According to r2SCAN, Ba1 Cu4 O4 Sr1 (space group I-4m2, #119) has an energy of mixing from SrCu2O2 and BaCu2O2 in the I41/amd structure of 8.619 meV/atom.